| formula | symmetry | system | theory | remark | a_iso(²⁷Al) [MHz] | ²⁷Al dipolar hyperfine coupling b (A_∥ = a_iso + 2b) [MHz] |
|---|---|---|---|---|---|---|
| α-Al2O3 | R-3c, rhombohedral | Ge–C complex (Ge_Al–C_Al), charge +1, spin 1/2, about C3 symmetry, nucleus: Al with 6 O at 1.88 to 1.96 Å, 2.75 Å from the atom with the most spin | PBEsol on HSE06 geometries | the isotropic part lacks core polarization | -2.49 | 1.75 |